First-principles data

At the HSE06 level, a near-interface V_Si at Al2O3/4H-SiC(0001) (5.9 Å into the 4H-SiC from interface 1, the Si face, (0001), of 4H-SiC against Al2O3, at a site bonded to 4 C) (remark: one site in one model; this method missed its lab check) shows a Fermi contact term of the C-13 hyperfine interaction on the highest-spin-density atom, charge state -1 of 42.7 MHz.